Calculated properties

CdMgTe2 (space group P-4m2)
functional: AFQMC on cohesion (against r2SCAN)
correction by AFQMC to the cohesive energy: 0.04 eV per atom

alpha-Cl2Zn
functional: AFQMC on cohesion (against r2SCAN)
correction by AFQMC to the cohesive energy: 0.04 eV per atom

α-O2Te
functional: AFQMC on cohesion (against r2SCAN)
correction by AFQMC to the cohesive energy: -0.05 eV per atom

AgGaTe2 (space group I-42d)
functional: AFQMC on cohesion (against r2SCAN+rVV10)
correction by AFQMC to the cohesive energy: -0.12 eV per atom

clinoenstatite-type GeMgO3
functional: AFQMC on cohesion (against r2SCAN)
correction by AFQMC to the cohesive energy: 0.01 eV per atom

F6GaRb3 (space group Fm-3m)
functional: AFQMC on cohesion (against r2SCAN)
correction by AFQMC to the cohesive energy: 0.01 eV per atom

4H-CSi
functional: AFQMC on cohesion (against r2SCAN)
correction by AFQMC to the cohesive energy: 0.03 eV per atom

Bi2O3 (space group P-3m1)
functional: AFQMC on cohesion (against r2SCAN)
correction by AFQMC to the cohesive energy: 0.08 eV per atom

SrB2C2 (space group I4/mcm)
functional: AFQMC on cohesion (against r2SCAN)
correction by AFQMC to the cohesive energy: -0.17 eV per atom

LiMgAs (space group F-43m)
functional: AFQMC on cohesion (against r2SCAN)
correction by AFQMC to the cohesive energy: 0.00 eV per atom

chalcopyrite As2BeSn (space group I-42d)
functional: AFQMC on cohesion (against r2SCAN+rVV10)
correction by AFQMC to the cohesive energy: -0.14 eV per atom

zircon-type O4PSc
functional: AFQMC on cohesion (against r2SCAN)
correction by AFQMC to the cohesive energy: -0.01 eV per atom